HSE06 run on V_Ga near the interface of SiO₂ with the (1-100) face of GaN, distance from interface 2 into GaN = 4.3 Å, 4 bonds to N (remark: one site in one model; a metastable level; the defect moves or rebonds away from this site; this method missed its lab check) finished: (+1/0) charge transition level above the VBM of GaN = 0.90 eV, Ec − E(+1/0), GaN = 2.31 eV, ε(+1/0) − E_VBM, a-SiO₂ = 2.17 eV, CTL (+1/0) depth below the a-SiO₂ CBM = 5.30 eV
HSE06 run on Ga substituting for Si near the Si₃N₄/GaN interfaces on both polar faces, a-Si₃N₄/GaN(0001) Ga-face, interface 1, 1.7 Å into the a-Si₃N₄, site bonded to 4 N (remark: one site in one model; one charge is only metastable; the glass itself may hold the carrier; involves a charge at which the stack's own anions bond to each other; this method missed its lab check) finished: (+1/0) charge transition level above the VBM of GaN = 0.39 eV, Ec − E(+1/0), GaN = 2.82 eV, ε(+1/0) − E_VBM, a-Si₃N₄ = -0.09 eV, CTL (+1/0) depth below the a-Si₃N₄ CBM = 4.54 eV
HSE06 run on C on Ga's site near the interface of Al2O3 on GaN(0001), 3.3 Å into the GaN from interface 1, the Ga face, (0001), of GaN against Al2O3 (remark: one site in one model; this method missed its lab check) finished: (+1/-1) charge transition level above the VBM of GaN = 3.11 eV